First-principles data

a free-standing (111) film of 6 cation layers cut from monoclinic (P21/c) ZrO2, bare, doped with 2 La for Zr and 1 O vacancy per 49 Å² cell, dopants in the second cation layer
functional: one-shot HSE06 on r²SCAN+rVV10 orbitals and geometries
remark: the same calculation in r2SCAN+rVV10 missed its lab check
relative energy of La at this site vs. the film center (negative if more stable here): -0.706 eV per La